Calculated properties

r2SCAN+U, with HSE06's ε∞ predicts that VMn$_{2}$O$_{5}$ [Pnma] has a static dielectric constant κ of 13. r2SCAN+rVV10 predicts that InGeTe$_{3}$ [P$\bar{3}$1m] has an electron density-of-states effective mass of 0.49 mₑ, a hole density-of-states effective mass of 2.18 mₑ, a minimum energy separation to the next conduction band for states near the CBM of 0.06 eV, an effective electron mass m$_{n}$* in the direction of lowest mass of 0.33 mₑ, a maximum directional electron effective mass of 0.43 mₑ and an energy separation between the CBM and the opposite-spin conduction band edge of 0.00 eV. HSE06 gives SnHgCuAgS$_{4}$ [I$\bar{4}$] a net magnetization of 0.0 Bohr magnetons per atom. r2SCAN gives GdTeBr [Pmmn] a net magnetization of 0.0 Bohr magnetons per atom.